{"formula": "thermal ALD of ZrSi2 on Si-terminated ZrSi2(021) (axes c < a < b) from Zr(N(CH3)2)4, then SiHCl3, then H2", "case": "doses: 10 Pa for 2 s then 100 Pa for 10 s then 100 Pa for 10 s, with 5 s purges", "xc": "a mean-field microkinetic model on optB88-vdW//rev-vdW-DF2 (worse than guessing on published processes)", "remark": "this model missed its lab check; growth from the precursor alone may be false; the model has no sink for the precursor's carbon, so any that stays limits growth; saturation is unsure, as dense layers rebuild the surface; no growth of ZrSi2, with solid ZrN favoured; that may be false, as this functional puts deposition too far uphill", "net Si growth per cycle (100 °C) [atoms/nm²]": 0.00, "net Zr growth per cycle (100 °C) [atoms/nm²]": 0.00}
{"formula": "Ti(CH3CH(CH3)O)4/SiH3Cl thermal ALD of Ti5Si3 on Si/Ti-terminated Ti5Si3(0001)", "case": "doses: 10 Pa for 2 s then 100 Pa for 10 s, with 5 s purges", "xc": "a mean-field microkinetic model on r2SCAN+rVV10//rev-vdW-DF2 (worse than guessing on published processes)", "remark": "this model missed its lab check; the model has no sink for the precursor's carbon, so any that stays limits growth; no growth of Ti5Si3, with solid Ti2O3 favoured; that may be false, as this functional puts deposition too far uphill", "net Si growth per cycle (100 °C) [atoms/nm²]": 0.00, "net Ti growth per cycle (100 °C) [atoms/nm²]": 0.00}